Relaxed structures from a DFT study of CH3OH adsorbed on Al/Ru-terminated RuAl(110)

They can include metastable forms and reference structures, such as a clean host or a free molecule. Learned potentials proposed many of the starting structures, and made any amorphous part.

A slab (Al32CH4ORu32), relaxed in rev-vdW-DF2 with the first 32 atoms held:
70
Lattice="10.3674 0 0 -3.4558 9.7744 0 0 0 25" pbc="T T F"
Ru 0.864 1.222 6
Al 3.456 1.222 6
Ru 6.048 1.222 6
Al 8.639 1.222 6
Al 0 3.665 6
Ru 2.592 3.665 6
Al 5.184 3.665 6
Ru 7.776 3.665 6
Ru -0.864 6.109 6
Al 1.728 6.109 6
Ru 4.32 6.109 6
Al 6.912 6.109 6
Al -1.728 8.553 6
Ru 0.864 8.553 6
Al 3.456 8.553 6
Ru 6.048 8.553 6
Al 0 0 8.116
Ru 2.592 0 8.116
Al 5.184 0 8.116
Ru 7.776 0 8.116
Ru -0.864 2.444 8.116
Al 1.728 2.444 8.116
Ru 4.32 2.444 8.116
Al 6.912 2.444 8.116
Al -1.728 4.887 8.116
Ru 0.864 4.887 8.116
Al 3.456 4.887 8.116
Ru 6.048 4.887 8.116
Ru -2.592 7.331 8.116
Al 0 7.331 8.116
Ru 2.592 7.331 8.116
Al 5.184 7.331 8.116
Ru 0.864 1.223 10.212
Al 3.459 1.234 10.212
Ru 6.056 1.211 10.207
Al 8.653 1.24 10.242
Al -0.013 3.647 10.235
Ru 2.583 3.676 10.21
Al 5.181 3.655 10.212
Ru 7.776 3.664 10.209
Ru -0.85 6.105 10.207
Al 1.738 6.123 10.209
Ru 4.328 6.103 10.209
Al 6.921 6.115 10.212
Al -1.738 8.546 10.21
Al 3.446 8.539 10.207
Ru 0.855 8.559 10.208
Ru 6.035 8.557 10.208
Ru 2.584 0.001 12.289
Al 5.169 0.003 12.336
Al 1.731 2.449 12.327
Ru 4.32 2.445 12.315
Al 6.912 2.433 12.315
Al -1.725 4.892 12.311
Ru 0.881 4.91 12.288
Al 3.465 4.888 12.336
Ru 6.053 4.88 12.294
Ru -2.591 7.333 12.313
Al -0.001 7.338 12.335
Ru 2.595 7.335 12.318
Al 5.191 7.318 12.336
Ru 4.295 9.743 12.291
Al 6.9 9.771 12.321
Ru -0.862 2.45 12.412
O 9.49 2.29 14.69
H 8.767 1.651 14.838
H 8.385 3.951 15.371
H -0.196 4.096 15.356
C -1.035 3.424 15.571
H -0.993 3.088 16.617

A slab (Al32CH4ORu32), relaxed in rev-vdW-DF2 with the first 32 atoms held:
70
Lattice="10.3674 0 0 -3.4558 9.7744 0 0 0 25" pbc="T T F"
Ru 0.864 1.222 6
Al 3.456 1.222 6
Ru 6.048 1.222 6
Al 8.639 1.222 6
Al 0 3.665 6
Ru 2.592 3.665 6
Al 5.184 3.665 6
Ru 7.776 3.665 6
Ru -0.864 6.109 6
Al 1.728 6.109 6
Ru 4.32 6.109 6
Al 6.912 6.109 6
Al -1.728 8.553 6
Ru 0.864 8.553 6
Al 3.456 8.553 6
Ru 6.048 8.553 6
Al 0 0 8.116
Ru 2.592 0 8.116
Al 5.184 0 8.116
Ru 7.776 0 8.116
Ru -0.864 2.444 8.116
Al 1.728 2.444 8.116
Ru 4.32 2.444 8.116
Al 6.912 2.444 8.116
Al -1.728 4.887 8.116
Ru 0.864 4.887 8.116
Al 3.456 4.887 8.116
Ru 6.048 4.887 8.116
Ru -2.592 7.331 8.116
Al 0 7.331 8.116
Ru 2.592 7.331 8.116
Al 5.184 7.331 8.116
Ru 0.851 1.226 10.207
Al 3.447 1.216 10.212
Ru 6.039 1.228 10.209
Al 8.63 1.208 10.209
Al 0.013 3.684 10.235
Ru 2.591 3.667 10.209
Al 5.187 3.676 10.212
Ru 7.784 3.655 10.21
Ru -0.863 6.108 10.212
Al 1.715 6.09 10.242
Ru 4.312 6.119 10.207
Al 6.909 6.097 10.213
Ru 0.876 8.548 10.208
Ru 6.057 8.546 10.208
Al -1.718 8.559 10.21
Al 3.466 8.566 10.206
Al 5.176 0.012 12.336
Al 1.726 2.439 12.312
Al 6.903 2.442 12.336
Ru 9.487 2.421 12.288
Ru 4.316 2.45 12.293
Al 3.456 4.897 12.316
Ru 6.047 4.885 12.315
Al 8.636 4.883 12.326
Ru -2.584 7.331 12.29
Al 0.012 7.334 12.32
Al 5.199 7.328 12.336
Ru 2.616 7.362 12.291
Ru -0.865 9.772 12.313
Ru 4.317 9.77 12.317
Al 6.913 9.768 12.335
Ru 0.863 4.88 12.412
O 0.869 5.042 14.69
H 1.601 5.67 14.846
H 0.145 3.252 15.352
H 1.933 3.36 15.385
C 0.996 3.908 15.574
H 0.951 4.247 16.619

A slab (Al32CH4ORu32), relaxed in rev-vdW-DF2 with the first 32 atoms held:
70
Lattice="10.3674 0 0 -3.4558 9.7744 0 0 0 25" pbc="T T F"
Ru 0.864 1.222 6
Al 3.456 1.222 6
Ru 6.048 1.222 6
Al 8.639 1.222 6
Al 0 3.665 6
Ru 2.592 3.665 6
Al 5.184 3.665 6
Ru 7.776 3.665 6
Ru -0.864 6.109 6
Al 1.728 6.109 6
Ru 4.32 6.109 6
Al 6.912 6.109 6
Al -1.728 8.553 6
Ru 0.864 8.553 6
Al 3.456 8.553 6
Ru 6.048 8.553 6
Al 0 0 8.116
Ru 2.592 0 8.116
Al 5.184 0 8.116
Ru 7.776 0 8.116
Ru -0.864 2.444 8.116
Al 1.728 2.444 8.116
Ru 4.32 2.444 8.116
Al 6.912 2.444 8.116
Al -1.728 4.887 8.116
Ru 0.864 4.887 8.116
Al 3.456 4.887 8.116
Ru 6.048 4.887 8.116
Ru -2.592 7.331 8.116
Al 0 7.331 8.116
Ru 2.592 7.331 8.116
Al 5.184 7.331 8.116
Ru 0.852 1.227 10.208
Al 3.446 1.215 10.21
Ru 6.039 1.228 10.208
Al 8.63 1.208 10.207
Al 0.013 3.684 10.242
Ru 2.591 3.666 10.212
Al 5.187 3.677 10.212
Ru 7.784 3.655 10.208
Ru -0.863 6.108 10.209
Al 1.715 6.09 10.235
Ru 4.311 6.12 10.21
Al 6.908 6.098 10.212
Ru 0.878 8.549 10.207
Ru 6.056 8.547 10.209
Al -1.719 8.559 10.212
Al 3.466 8.566 10.209
Ru 2.593 0.003 12.313
Al 5.183 0.007 12.335
Ru 7.779 0.004 12.318
Al 1.716 2.441 12.322
Ru 4.312 2.444 12.289
Al 6.897 2.446 12.336
Ru 9.479 2.413 12.291
Al 3.46 4.892 12.325
Ru 6.049 4.889 12.315
Al 8.64 4.878 12.316
Ru -2.587 7.324 12.293
Al 0.003 7.336 12.31
Al 5.193 7.332 12.336
Ru 2.609 7.353 12.288
Al -3.448 9.762 12.336
Ru 0.866 4.894 12.412
O 0.867 4.751 14.691
H 0.116 4.153 14.868
H 1.668 6.522 15.316
H -0.122 6.477 15.387
C 0.8 5.899 15.564
H 0.856 5.571 16.612

A slab (Al32CH4ORu32), relaxed in rev-vdW-DF2 with the first 32 atoms held:
70
Lattice="10.3674 0 0 -3.4558 9.7744 0 0 0 25" pbc="T T F"
Ru 0.864 1.222 6
Al 3.456 1.222 6
Ru 6.048 1.222 6
Al 8.639 1.222 6
Al 0 3.665 6
Ru 2.592 3.665 6
Al 5.184 3.665 6
Ru 7.776 3.665 6
Ru -0.864 6.109 6
Al 1.728 6.109 6
Ru 4.32 6.109 6
Al 6.912 6.109 6
Al -1.728 8.553 6
Ru 0.864 8.553 6
Al 3.456 8.553 6
Ru 6.048 8.553 6
Al 0 0 8.116
Ru 2.592 0 8.116
Al 5.184 0 8.116
Ru 7.776 0 8.116
Ru -0.864 2.444 8.116
Al 1.728 2.444 8.116
Ru 4.32 2.444 8.116
Al 6.912 2.444 8.116
Al -1.728 4.887 8.116
Ru 0.864 4.887 8.116
Al 3.456 4.887 8.116
Ru 6.048 4.887 8.116
Ru -2.592 7.331 8.116
Al 0 7.331 8.116
Ru 2.592 7.331 8.116
Al 5.184 7.331 8.116
Ru 0.864 1.22 10.21
Al 3.45 1.22 10.206
Ru 6.046 1.222 10.207
Al 8.638 1.222 10.217
Al -0.002 3.656 10.201
Ru 2.598 3.675 10.24
Al 5.184 3.665 10.202
Ru 7.776 3.666 10.206
Ru -0.865 6.109 10.207
Al 1.727 6.11 10.198
Ru 4.311 6.099 10.238
Al 6.912 6.116 10.204
Al -1.726 8.552 10.216
Ru 0.864 8.554 10.208
Al 3.462 8.558 10.204
Ru 6.05 8.555 10.207
Al 0 0 12.339
Ru 2.593 0.003 12.309
Ru -0.856 2.446 12.309
Al 1.729 2.441 12.334
Ru 4.334 2.429 12.285
Al 6.924 2.436 12.335
Al -1.729 4.887 12.338
Ru 0.845 4.895 12.274
Ru 6.066 4.88 12.283
Al -0.009 7.335 12.339
Ru 2.575 7.342 12.28
Al 5.186 7.334 12.322
Ru 7.772 7.33 12.309
Al 1.73 9.773 12.34
Ru 4.32 9.768 12.311
Al 3.464 4.88 12.484
O 3.313 4.968 14.578
H 2.569 5.584 14.762
H 5.265 4.609 15.094
C 4.425 5.199 15.488
H 4.7 6.262 15.506
H 4.151 4.842 16.489

A slab (Al32CH4ORu32), relaxed in rev-vdW-DF2 with the first 32 atoms held:
70
Lattice="10.3674 0 0 -3.4558 9.7744 0 0 0 25" pbc="T T F"
Ru 0.864 1.222 6
Al 3.456 1.222 6
Ru 6.048 1.222 6
Al 8.639 1.222 6
Al 0 3.665 6
Ru 2.592 3.665 6
Al 5.184 3.665 6
Ru 7.776 3.665 6
Ru -0.864 6.109 6
Al 1.728 6.109 6
Ru 4.32 6.109 6
Al 6.912 6.109 6
Al -1.728 8.553 6
Ru 0.864 8.553 6
Al 3.456 8.553 6
Ru 6.048 8.553 6
Al 0 0 8.116
Ru 2.592 0 8.116
Al 5.184 0 8.116
Ru 7.776 0 8.116
Ru -0.864 2.444 8.116
Al 1.728 2.444 8.116
Ru 4.32 2.444 8.116
Al 6.912 2.444 8.116
Al -1.728 4.887 8.116
Ru 0.864 4.887 8.116
Al 3.456 4.887 8.116
Ru 6.048 4.887 8.116
Ru -2.592 7.331 8.116
Al 0 7.331 8.116
Ru 2.592 7.331 8.116
Al 5.184 7.331 8.116
Ru 0.852 1.227 10.208
Al 3.446 1.215 10.21
Ru 6.039 1.228 10.208
Al 8.63 1.208 10.207
Al 0.013 3.684 10.242
Ru 2.591 3.666 10.212
Al 5.186 3.677 10.212
Ru 7.783 3.655 10.208
Ru -0.864 6.108 10.209
Al 1.715 6.09 10.235
Ru 4.311 6.12 10.21
Al 6.908 6.099 10.212
Ru 0.877 8.549 10.207
Ru 6.056 8.547 10.209
Al -1.719 8.559 10.212
Al 3.466 8.567 10.209
Ru 2.593 0.003 12.313
Al 5.182 0.007 12.335
Ru 7.778 0.004 12.318
Al 1.715 2.442 12.322
Ru 4.312 2.444 12.289
Al 6.896 2.447 12.336
Ru 9.479 2.413 12.291
Al 3.459 4.892 12.326
Ru 6.048 4.89 12.315
Al 8.64 4.878 12.316
Ru -2.587 7.324 12.293
Al 0.002 7.336 12.31
Al 5.192 7.332 12.336
Ru 2.608 7.354 12.287
Al -3.448 9.763 12.336
Ru 0.865 4.895 12.412
O 0.861 4.751 14.691
H 0.118 4.14 14.861
H 1.624 6.536 15.325
H -0.166 6.458 15.382
C 0.765 5.897 15.565
H 0.818 5.568 16.613
